{"formula": "triclinic V₉O₂₂ (vanadium oxide)", "sg": "#2", "xc": "r2SCAN+U", "swelling on filling with Li [%]": -0.1, "mean voltage on filling with Li [V]": 4.00, "energy above rivals once filled with Li [meV per atom]": 24, "Li atoms taken up per formula unit": 0.5, "mean binding energy of Li in the voids [eV]": 4.00, "capacity on filling it with Li [mAh/g]": 16}
{"formula": "orthorhombic intermetallic LuFeAl", "sg": "#38", "xc": "DFT (r2SCAN)", "volume [Å³/atom]": 17.4}
{"formula": "monoclinic ScTa₃N₆ (scandium tantalum nitride)", "sg": "#11", "case": "neutral N vacancy (V_N)", "xc": "DFT (r2SCAN)", "change of the net moment by a vacancy [μB]": 0.00}
{"formula": "(02-21) trigonal intermetallic Ti₃NbAl₂ surface", "sg": "#164", "xc": "DFT (r2SCAN)", "work function [eV]": 3.66}
{"formula": "(001) monoclinic CaFeTeO₆ surface", "sg": "#5", "xc": "r2SCAN+rVV10", "semilocal ionisation energy [eV]": 4.42, "semilocal electron affinity [eV]": 3.58}
{"formula": "LiSc6Ir5", "sg": "Immm", "xc": "DFT (r2SCAN)", "net magnetic moment [μB/atom]": 0.00}
{"formula": "orthorhombic Mg₁₆Zn₁₆TeS₃₁", "sg": "#44", "xc": "r2SCANh", "formation energy [eV/atom]": -1.31}
{"formula": "orthorhombic intermetallic CoGa₂", "sg": "#70", "xc": "DFT (r2SCAN)", "net magnetic moment [μB/atom]": 0.00}
{"formula": "monoclinic Co₂PdNb₄Se₁₂ (cobalt palladium niobium selenide)", "sg": "#12", "case": "(20-1) slab, nonmagnetic calculation", "xc": "r2SCAN+rVV10", "surface energy [J/m2]": 0.19}
{"formula": "Ca3TlN", "sg": "Pm-3m", "case": "neutral N vacancy", "xc": "DFT (r2SCAN)", "change of the net moment by a vacancy [μB]": 0.00}
{"formula": "trigonal intermetallic Na₃Ba₉Rh₂", "sg": "#164", "xc": "DFT (r2SCAN)", "net magnetic moment [μB/atom]": 0.00}
{"formula": "orthorhombic intermetallic Mn₃Fe₅", "sg": "#65", "xc": "DFT (r2SCAN)", "formation energy [eV/atom]": 0.08}